First-principles data

1. gas-phase EI fragmentation GeClI + e⁻ → [GeI]⁺ + Cl + 2e⁻: CCSD(T)//ωB97X-D3(BJ) (remark: not checked against measurements) thermochemical threshold at 0 K 11.07 eV
2. interstitial H in amorphous Ga-Zn-O with an Ga/Zn atomic ratio of 1/2, number of atoms: 156, sample index: 3, Fermi level: CBM, reference: ½H₂: HSE06 (relaxed in HSE06) (remark: a learned potential made the glass; not checked against measurements; includes a lasting rearrangement of the glass) energy of formation at the most favourable site as a hydroxyl group with two neighbouring trapped electrons (charge -1) 0.22 eV
3. oxygen vacancy in low-density amorphous InGaZnO₄ (5.53 g/cm³), sample-averaged value: r2SCAN + transition-state theory (remark: a learned potential made the glass; not checked against measurements) log10 D (cm²/s) at 100 °C, q = +2 -20.4, log10 D (cm²/s) at 200 °C, q = +2 -16.4, log10 D (cm²/s) at 300 °C, q = +2 -13.9, log10 D (cm²/s) at 400 °C, q = +2 -12.1
4. SnS-type monolayer of SnTe at the transition state of uniform polarization reversal, doped by two symmetric gates, carriers at 300 K, atoms held fixed: r2SCAN+rVV10 (remark: not checked against measurements) electronic free energy relative to its polar form with 10×10¹³ holes per cm² 10.54 meV per 4-atom cell, electronic free energy relative to its polar form with 3×10¹³ holes per cm² 11.11 meV per 4-atom cell, electronic free energy relative to its polar form with 1×10¹³ holes per cm² 10.62 meV per 4-atom cell, electronic free energy relative to its polar form with no carriers 10.37 meV per 4-atom cell, electronic free energy relative to its polar form with 1×10¹³ electrons per cm² 6.92 meV per 4-atom cell, electronic free energy relative to its polar form with 3×10¹³ electrons per cm² 0.29 meV per 4-atom cell
5. gaseous SiCl(OH)3, name: chlorotrihydroxysilane: binary-encounter-Bethe (BEB) theory on Hartree-Fock orbitals with an ωB97M-V threshold (remark: not checked against measurements) total electron-impact ionization cross section at 12 eV 0.0415 Å², total electron-impact ionization cross section at 15 eV 0.683 Å², total electron-impact ionization cross section at 20 eV 2.63 Å², total electron-impact ionization cross section at 30 eV 5.98 Å², total electron-impact ionization cross section at 50 eV 9.15 Å², total electron-impact ionization cross section at 70 eV 10.1 Å²
6. amorphous Si3N4 with 4.3 NH2 and 4.3 NH per nm², reaction N-H* + MoO2Cl2 → N-MoO2Cl* + HCl at a full inhibitor layer of 2,2,6,6-tetramethyl-3,5-heptanedione (enol) (bound by Hthd + NH2* → C11H19O2* + NH3; 1.7 per nm²), 1.16 nm² cell, gas at 10 Pa: transition-state theory on optB88-vdW//r2SCAN+rVV10 (remark: not checked against measurements; from a constrained structure, not a true saddle; its edge-sharing tetrahedra may be unusually reactive; one patch of a glass that a learned potential made; the slab has a lower form; with estimated vibrations) lg(r_net / s⁻¹) per site, competing pathways excluded, T = 250 °C -12.8, lg(r_net / s⁻¹) per site, competing pathways excluded, T = 400 °C -10.0, lg(r_net / s⁻¹) per site, competing pathways excluded, T = 550 °C -8.2
7. gaseous HfFCl, name: chlorofluorohafnium: ωB97M-V without VV10//ωB97X-D3(BJ) (remark: not checked against measurements) mean static electronic polarizability ⟨α⟩ 11.3 Å^3
8. non-crystalline In–Ga–Zn oxide with [In]:[Ga]:[Zn] = 1:3:2, O atom (neighbours Ga at 1.89 Å (which has 3 O), Ga at 1.91 Å (4 O), In at 2.18 Å (6 O), Zn at 2.45 Å (5 O); 3.21 Å from the defect) at an O vacancy holding one H (charge 0; as H on metal; the missing O was bonded to 3 Ga; nearest metals Ga at 1.9 Å, Ga at 1.9 Å, Ga at 2.0 Å, Ga at 3.3 Å and Ga at 3.3 Å): DFT-r2SCAN (remark: not checked against measurements; a learned potential made the glass; it may ionize in a larger cell; this form is never the stable one in HSE06) isotropic ¹⁷O hyperfine constant a_iso -92.0 MHz, smallest-magnitude ¹⁷O A-tensor principal component -81.0 MHz, ¹⁷O hyperfine tensor eigenvalue of second-largest magnitude -81.0 MHz, principal ¹⁷O HFCC (largest in magnitude) -114 MHz